[r2SCAN, for the best-conducting or the mean polarisation] ordered Hf2.5Zr0.5N2 (C2/m) (remark: above a zero of ε1 at 1.47 eV that is too damped to count): lowest plasmon energy (best-conducting or mean polarization) = 17.82 eV
[r2SCAN+rVV10, for the best-conducting or the mean polarisation] Na2TaN2 (R-3m): lowest plasmon energy (best-conducting or mean polarization) = 1.61 eV
[r2SCAN, for the best-conducting or the mean polarisation] Li3SnGe2 (Cmmm): lowest plasmon energy (best-conducting or mean polarization) = 14.66 eV
[r2SCAN, for the best-conducting or the mean polarisation] Cs2Rb4O (I4/mmm): lowest plasmon energy (best-conducting or mean polarization) = 2.48 eV
[r2SCAN, for the best-conducting or the mean polarisation] Rh2P (dirhodium phosphide) (Fm-3m), wavelength: 248, thickness: 10 (remark: above a zero of ε1 at 1.85 eV that is too damped to count): lowest plasmon energy (best-conducting or mean polarization) = 21.97 eV
[r2SCAN, for the best-conducting or the mean polarisation] La4Al3 (I4/mmm) (remark: above a zero of ε1 at 0.50 eV that is too damped to count): lowest plasmon energy (best-conducting or mean polarization) = 11.83 eV
[r2SCAN, for the best-conducting or the mean polarisation] Ca2Th3P4 (R-3m): lowest plasmon energy (best-conducting or mean polarization) = 1.62 eV
[r2SCAN, for the best-conducting or the mean polarisation] Hf2N2Cl (P-3m1): lowest plasmon energy (best-conducting or mean polarization) = 2.12 eV